W (110), bare, reaction Hf(MeCp)2Me(OMe) → Hf(MeCp)2(OMe)* + Me* (Hf(MeCp)2Me(OMe) = methoxo(methyl)bis(methylcyclopentadienyl)hafnium) at a full inhibitor layer of trimethoxy(propyl)silane (bound by Si(nPr)(OMe)3 → SiC5H13O2* + CH2O* + ½ H2; 2.0 per nm²), simulation cell cross-section 1.48 nm² / r²SCAN+rVV10 (remark: not checked against measurements; an unconfirmed saddle; the inhibitors move aside, over an unknown barrier) / transition-state energy relative to the separated reactants 0.99 eV / reaction barrier from the adsorbed state 2.11 eV / ΔE$_{TS}$ = E$_{TS}$(with inhibitor) − E$_{TS}$(without inhibitor), best site on each surface 4.08 eV
amorphous Si$_3$N$_4$ film surface with NH$_2$ and NH site densities of 4.3 and 4.3 nm⁻², respectively, reaction [C4H10O3Si]H* + HfCl4 → [C4H10O3Si]HfCl3* + HCl at a full inhibitor layer of butyltrihydroxysilane (bound by Si(nBu)(OH)3 + NH2* → SiC4H11O3* + NH3; 3.4 per nm²), less one molecule per cell,, A = 1.16 nm², P = 10 Pa / transition-state theory on ωB97M-V//r²SCAN+rVV10 (remark: not checked against measurements; its edge-sharing tetrahedra may be unusually reactive; no saddle was found; one patch of a glass that a learned potential made; the products lie above the transition state; the reference layer relaxed to a lower form; the slab has a lower form; with estimated vibrations) / log10 of the reaction probability per impingement at T = 250 °C 0.0
single Ni adatom on suspended single-layer 1H-MoS$_2$ containing one S vacancy in its upper face, at 6% biaxial tension / r²SCAN+rVV10 (remark: not checked against measurements; assumes that the spin changes freely) / through-sheet diffusion barrier from above, starting at the landing site 0.70 eV / permeation barrier through the sheet from the lower side, relative to the adsorption site where the atom lands 0.38 eV
amorphous phase of In-Ga-Zn-O with 2:3:1 cation stoichiometry, Zn atom (bonded to 4 O; 3.60 Å from the defect) at an O vacancy (charge 0; the missing O was bonded to 1 In and 2 Ga; nearest metals Ga at 1.4 Å, Ga at 1.7 Å, In at 2.3 Å, Ga at 3.5 Å and Zn at 3.6 Å) / HSE06 on r²SCAN geometries (remark: such values missed their lab check; a learned potential made the glass) / ⁶⁷Zn NQCC (C_Q) 19.3 MHz
a-In-Zn-O (cation ratio In:Zn = 1:1), O atom (bonded to 2 In and 1 Zn at 1.92 to 2.14 Å), no defects, quench #1 / LAK on r²SCAN geometries (remark: such values missed their lab check; a learned potential made the glass) / ¹⁷O QCC (C_Q) 4.12 MHz
(10$\bar{1}$0) 180° domain wall in wurtzite Zn$_{0.750}$Be$_{0.250}$O, zigzag inversion domain boundary (IDB*), single random configuration of 216 sites / r²SCAN+rVV10 / lattice parameter a of a single domain 3.088 Å / single-domain lattice constant c 4.978 Å
Al(110) surface carrying 6.7 adsorbed sulfur atoms per nm², with no termination before adsorption, 0.90 nm^2 surface supercell / RPBE//r²SCAN+rVV10 (remark: a rebuilt layer, which a real surface needn't reach; r2SCAN+rVV10 missed its lab check on level shifts) / electron work function 4.21 eV / change in work function from the unmodified surface 0.18 eV
amorphous SiO$_2$ surface with an OH density of 4.1 nm⁻², reaction O-H* + Ti(NMe2)4 → O-Ti(NMe2)3* + HNMe2 (Ti(NMe2)4 = tetrakis(dimethylamido)titanium) at a full inhibitor layer of acetic acid (bound by AcOH + OH* → C2H3O2* + H2O; 3.4 per nm²), less one molecule per cell,, A = 1.45 nm², P = 10 Pa / transition-state theory on r²SCAN+rVV10 (remark: not checked against measurements; from a constrained structure, not a true saddle; one patch of a glass that a learned potential made; the slab has a lower form; with estimated vibrations) / Arrhenius activation energy of the reaction from the adsorbed state at 250 °C 0.03 eV / log10 A (s⁻¹), reaction from the adsorbed state, 250 °C 9.8 / log10 of the forward rate constant from the adsorbed state (s⁻¹) at 250 °C 9.5 / log10 of the reverse rate constant in s⁻¹ at 250 °C 4.1 / log10 of the reaction probability per impingement at T = 250 °C -2.6